crystal; symmetry; system; functional; ¹⁴N isotropic hyperfine coupling constant [MHz]; ¹⁴N anisotropic hyperfine constant b (A∥ = a + 2b) [MHz]; quadrupolar coupling constant C_Q for nitrogen-14 [MHz]; N↑ − N↓ in the atom's Voronoi cell [electrons]
wurtzite AlN; P63mc; Ir on Al's site, charge -2, spin 1, about C3v symmetry, nucleus: N with 3 Al at 1.84 Å and 1 Ir at 2.03 Å, 2.03 Å from the atom with the most spin; DD-PBE0 on HSE06 geometries; 1.12; -2.03; 1.40; 0.134